With a mean-field microkinetic model on RPBE//rev-vdW-DF2 (worse than guessing on published processes), we obtain for thermal ALD of Mo on Mo(110) from MoCl4, then H2O (doses: 10 Pa for 2 s then 100 Pa for 10 s, with 5 s purges) (remark: this model missed its lab check; saturation is unsure, as dense layers rebuild the surface; etching; that may be false, as this functional puts deposition too far uphill; etching may be this functional's error) a net number of Mo atoms deposited per unit area per cycle at 400 °C of -2.6 atoms/nm².